Calculated properties

## rhombohedral Zn2GeO4, Sb_{Ge} center, sublattice concentration 1/6
r²SCAN results
a: 14.27 angstrom
unit cell dimension c: 9.608 angstrom
mean dopant-site bond length (CN = 4): 1.946 angstrom
relative change in mean atomic volume: 1.766 %

## HfZnGa6 (P4/mmm), Ga_{Hf}^{0} center, supercell of 32 atoms
GGA-PBEsol results
average outward displacement of the defect's nearest neighbors: 0.006 angstrom
maximum host-atom displacement Δr_max: 0.315 angstrom

## Co2BiO6(11-20) (P-31m), 4.9 Å thin film
DFT-LDA results
net magnetic moment μ: 0.34 Bohr magnetons per atom

## TaNi4Al5(110) (P4/mmm), 6.0 Å thin film
HSE12s results
remark: doubtful
density of electronic states g(E) within roughly 0.2 eV on either side of the Fermi level: 0.429 states/eV per atom

## CaRuFeSi2 (I-4m2), Cu_{Fe} center, sublattice concentration 1/5
HSE results
remark: doubtful: it includes the strain energy of another functional's geometry
substitution energy E_sub: -1.61 eV

## ordered In0.5Al0.5P (I-42d), Cd_{In} center, sublattice concentration 1/8
PET-MAD-S 1.6 (machine-learned potential) results
substitution energy E_sub: 0.67 eV

## Ba2CaBiO6 (R-3), Na substituting for Ca, 1 in 4
GGA-PBEsol results
density of electronic states g(E) within roughly 0.4 eV on either side of the Fermi level: 0.890 states/eV per atom

## Hf5Ga2C3 (P-1)
GGA-PBEsol results
density of electronic states g(E) within roughly 0.4 eV on either side of the Fermi level: 0.276 states/eV per atom

## NaBeP(11-20) (P-6m2), 9.1 Å thin film
GGA-PBEsol results
surface energy: 1.02 J/m^2

## Sc3Rh2Al(101) (P4/mmm), 12.3 Å thin film
rev-vdW-DF2 results
WF: 3.80 eV

## YAgCuIn(110) (F-43m), 4.8 Å thin film
r²SCAN results
average nearest-neighbor distance: 2.778 angstrom
z_max − z_min of the slab's atomic positions: 3.078 angstrom
smallest interatomic separation: 2.703 angstrom

## BaNb7O9 (P4/mmm), Ag_{Nb} center (site 3 of 3), doped with 7.14% silver
r²SCAN+SOC results
density of electronic states g(E) within roughly 0.4 eV on either side of the Fermi level: 0.290 states/eV per atom

## La2SnSe5, (100) thin film, slab thickness of about 12 Å, indexed in the ordered cell, Se atoms nearest the surface replaced with Te
r²SCAN results
density of electronic states g(E) within roughly 0.2 eV on either side of the Fermi level: 0.103 states/eV per atom

## CaTiO3 (R-3), (10-11) surface, 17.4 Å film
HSE results
electron affinity χ: 0.93 eV

## In3GaN2As2 (Cm), (010) surface, 3.8 Å film
r²SCAN results
electron affinity χ: 3.59 eV

## RbCrVCl6(11-20) (P312), 12.4 Å thin film
DFT-LDA results
remark: doubtful: it includes the strain energy of another functional's geometry
surface energy: 0.44 J/m^2

## Pb4Sn4Se2SbTe5 (Cm), two solute atoms far from each other
HSE results
calculated largest energy gap near the Fermi level: 0.260 eV
calculated electronic gap between occupied and empty levels: 0.000 eV

## YCuAl2 (C2/m), Ta_{Y} center (20-fold site), sublattice concentration 1/9
GGA-PBEsol results
density of electronic states g(E) within roughly 0.4 eV on either side of the Fermi level: 0.516 states/eV per atom

## HfNbTi2O8 (Cmmm)
r²SCAN results
a: 6.633 angstrom
b-axis lattice constant: 6.677 angstrom
unit cell dimension c: 6.153 angstrom
volumetric mass density: 6.034 g/cm^3
average nearest-neighbor distance: 1.994 angstrom
smallest interatomic separation: 1.981 angstrom

## Sr3NbAl2O9 (P-3m1), V_{Sr}^{0} center (site 2 of 2), relative to the pure elements, supercell of 45 atoms
HSE results
remark: doubtful: it includes the strain energy of another functional's geometry
formation energy: 10.46 eV

## HfAl2Ga (F222)
HSEsol results
density of electronic states g(E) within roughly 0.4 eV on either side of the Fermi level: 0.248 states/eV per atom

## CaIn5O8 (F-43m), neutral Ca vacancy, 56-atom cell, from the pure elements
GGA-PBEsol results
remark: doubtful
formation energy: 4.86 eV

## HfPdCu(110) (I4mm), 11.9 Å thin film
GGA-PBEsol results
WF: 4.43 eV

## Nb3VO10 (Pm)
r²SCAN+D3(BJ) results
E_form: -2.75 eV/atom